compound & space group & functional & result \\
\hline
Ni$_4$Pt$_4$W & I4/mmm, #139 & r²SCAN & saturation magnetization 0.20 T; electron spin polarisation at ε$_F$ -47 % \\
AsSn$_2$Ti$_6$ & P-62m, #189 & r²SCAN & CIE 1976 lightness 74; redness (a*) 4; color parameter b* -4; chroma in the CIE L*a*b* colour space 5 \\